First-principles data

When TaMoTc2 (Fm-3m) is calculated with DFT-LDA, the depth of absorption at 30.4 nm by TDDFT is 6.1 nm, the depth of absorption at 58.4 nm by TDDFT is 5.6 nm, the reflectance at 30.4 nm by TDDFT is 3.66 % and the reflectance at 58.4 nm by TDDFT is 35.6 %.

When Cl6Cs2Mo (I4/mmm) is calculated with DFT-LDA, the depth of absorption at 30.4 nm by TDDFT is 85.5 nm, the depth of absorption at 58.4 nm by TDDFT is 10.3 nm, the reflectance at 30.4 nm by TDDFT is 0.26 %, the reflectance at 58.4 nm by TDDFT is 12.5 % and the depth of absorption at 30.4 nm over that at 58.4 nm is 8.3.

We ran DFT-LDA on BaH2 (P42/mnm) and found that its depth of absorption at 30.4 nm by TDDFT is 94.8 nm, its depth of absorption at 58.4 nm by TDDFT is 10.8 nm, its reflectance at 30.4 nm by TDDFT is 0.25 %, its reflectance at 58.4 nm by TDDFT is 4.6 % and its depth of absorption at 30.4 nm over that at 58.4 nm is 8.8.

We ran DFT-LDA on B6Eu (Pm-3m) and found that its depth of absorption at 30.4 nm by TDDFT is 34.6 nm, its depth of absorption at 58.4 nm by TDDFT is 13.4 nm, its reflectance at 30.4 nm by TDDFT is 1.29 % and its reflectance at 58.4 nm by TDDFT is 7.8 %.

We ran DFT-LDA on beta-NTa2 and found that its depth of absorption at 30.4 nm by TDDFT is 7.7 nm, its depth of absorption at 58.4 nm by TDDFT is 7.6 nm, its reflectance at 30.4 nm by TDDFT is 2.61 % and its reflectance at 58.4 nm by TDDFT is 24.3 %.

We ran DFT-LDA on elpasolite Cl6Cs2LaLi and found that its depth of absorption at 30.4 nm by TDDFT is 114.5 nm, its depth of absorption at 58.4 nm by TDDFT is 11.4 nm, its reflectance at 30.4 nm by TDDFT is 0.44 %, its reflectance at 58.4 nm by TDDFT is 8.2 % and its depth of absorption at 30.4 nm over that at 58.4 nm is 10.0.

We ran DFT-LDA on CaBe2Ge2-type Ir2LaSi2 and found that its depth of absorption at 30.4 nm by TDDFT is 25.0 nm, its depth of absorption at 58.4 nm by TDDFT is 8.7 nm, its reflectance at 30.4 nm by TDDFT is 1.11 % and its reflectance at 58.4 nm by TDDFT is 10.8 %.

When Al2B4MoTc3 (Pmm2) is calculated with DFT-LDA, the depth of absorption at 30.4 nm by TDDFT is 16.2 nm, the depth of absorption at 58.4 nm by TDDFT is 7.4 nm, the reflectance at 30.4 nm by TDDFT is 0.72 % and the reflectance at 58.4 nm by TDDFT is 33.3 %.

When AcS3 (P63/m) is calculated with DFT-LDA, the depth of absorption at 30.4 nm by TDDFT is 168.6 nm, the depth of absorption at 58.4 nm by TDDFT is 14.0 nm, the reflectance at 30.4 nm by TDDFT is 0.24 %, the reflectance at 58.4 nm by TDDFT is 4.6 % and the depth of absorption at 30.4 nm over that at 58.4 nm is 12.1.

When B4CRe3 (P-6m2) is calculated with DFT-LDA, the depth of absorption at 30.4 nm by TDDFT is 42.1 nm, the depth of absorption at 58.4 nm by TDDFT is 4.9 nm, the reflectance at 30.4 nm by TDDFT is 0.75 % and the reflectance at 58.4 nm by TDDFT is 46.1 %.

When B4HfMn (P6/mmm) is calculated with DFT-LDA, the depth of absorption at 30.4 nm by TDDFT is 13.4 nm, the depth of absorption at 58.4 nm by TDDFT is 7.9 nm, the reflectance at 30.4 nm by TDDFT is 1.49 % and the reflectance at 58.4 nm by TDDFT is 29.4 %.

When BaBrH (P4/nmm) is calculated with DFT-LDA, the depth of absorption at 30.4 nm by TDDFT is 68.1 nm, the depth of absorption at 58.4 nm by TDDFT is 7.7 nm, the reflectance at 30.4 nm by TDDFT is 0.57 %, the reflectance at 58.4 nm by TDDFT is 13.0 % and the depth of absorption at 30.4 nm over that at 58.4 nm is 8.9.

We ran DFT-LDA on BIrOs5Zr2 (I4mm) and found that its depth of absorption at 30.4 nm by TDDFT is 12.6 nm, its depth of absorption at 58.4 nm by TDDFT is 5.4 nm, its reflectance at 30.4 nm by TDDFT is 2.03 % and its reflectance at 58.4 nm by TDDFT is 30.6 %.